Calculated properties

We ran PBE on Ba2BiTaO6 (R-3) and found that its electron effective mass is 0.49 m_0. We ran r²SCAN on B3PSb2 (P3m1) (under biaxial strain of +1% in the (0001) plane) and found that its electron effective mass is 0.36 m_0. We ran PBE on scandium nitride (ScN) (P6_3/mmc) (+3.38% [0001]/[1-100] shear strain) and found that its electron effective mass is 0.34 m_0. We ran r2SCAN+D3(BJ) on Na4SSe (P4/mmm) (+2% (001) biaxial strain, out-of-plane dimension fixed) and found that its electron effective mass is 0.29 m_0.